Q: What does DFT-r2SCAN give for chlorine incorporated in place of oxygen in a low-density amorphous InGaZnO4 network (mass density 5.53 g/cm³) (averaged over sites) (remark: a learned potential made the glass; not checked against measurements; some of its traps are shallow in r2SCAN, and may ionise in a larger cell)?
A: The charge-state transition level (+/−) under the CBM is -0.56 eV.